Task: estimate the r2SCAN result for TaPt5 in C2/m (+3% biaxial strain in the (001) plane, other dimensions held).
Answer: nearest-neighbor distance averaged over all atoms 2.778 Å, distance from platinum to the closest atom in its first coordination shell 2.757 Å and first-shell Pt bond distance (max.) 3.006 Å

Q: What does r2SCAN give for VAlO2 in R-3m, No. 166?
A: The nearest-neighbor distance averaged over all atoms is 1.934 Å and the mean distance d_avg of the 2 nearest atoms from the Al site is 1.915 Å.

Task: estimate the r²SCAN+rVV10 result for PbHgSeTe in P-6m2, No. 187 (on the lattice of SnHgSeTe).
Answer: nearest-neighbor distance averaged over all atoms 2.807 Å and mean distance d_avg of the 4 nearest atoms from the Pb site 2.902 Å

Q: What does r2SCAN give for TaHfW3 in I4mm (on the lattice of TaNbW3)?
A: The nearest-neighbor distance averaged over all atoms is 2.736 Å and the mean distance d_avg of the 8 nearest atoms from the Hf site is 2.846 Å.

Q: What does r2SCAN give for WInO4 in P21/c, No. 14 (-3.6% uniaxial strain along [100], other dimensions held)?
A: The nearest-neighbor distance averaged over all atoms is 1.952 Å, the distance from oxygen to the closest atom in its first coordination shell is 1.907 Å and the first-shell O bond distance (max.) is 2.149 Å.

Q: What does PBEsol give for CuYGe in P63mc, No. 186 (on the lattice of CuYSn)?
A: The nearest-neighbor distance averaged over all atoms is 2.752 Å and the mean distance d_avg of the 10 nearest atoms from the Ge site is 2.990 Å.

Q: What does r2SCAN give for GeSi7 in P-4m2, No. 115 (+4.5% biaxial strain in the (001) plane, other dimensions held)?
A: The nearest-neighbor distance averaged over all atoms is 2.434 Å, the distance from silicon to the closest atom in its first coordination shell is 2.428 Å and the first-shell Si bond distance (max.) is 2.461 Å.

Q: What does HSE06 give for AgZn2InSe4 in I-42m, No. 121 (-4.5% biaxial strain in the (001) plane, other dimensions held)?
A: The nearest-neighbor distance averaged over all atoms is 2.443 Å, the distance from silver to the closest atom in its first coordination shell is 2.551 Å and the first-shell Ag bond distance (max.) is 2.551 Å.

Q: What does r2SCAN give for Zr2CAs in R3m, No. 160 (on the lattice of Ti2CAs)?
A: The nearest-neighbor distance averaged over all atoms is 2.291 Å and the mean distance d_avg of the 3 nearest atoms from the Zr site is 2.200 Å.

Q: What does r2SCAN give for W4Pt in R-3m (on the lattice of V4Pt)?
A: The nearest-neighbor distance averaged over all atoms is 2.519 Å and the mean distance d_avg of the 14 nearest atoms from the W site is 2.770 Å.

Task: estimate the rVV10 result for AtBr3 in Cmc21, No. 36 (on the lattice of AtCl3).
Answer: nearest-neighbor distance averaged over all atoms 2.710 Å and avg. 1NN shell distance (Br site) 2.785 Å

Q: What does r2SCAN give for Sr4HfPbO8 in P2/m, No. 10 (+2.25% shear strain between [001] and [010])?
A: The nearest-neighbor distance averaged over all atoms is 2.241 Å, the distance from strontium to the closest atom in its first coordination shell is 2.484 Å and the first-shell Sr bond distance (max.) is 2.929 Å.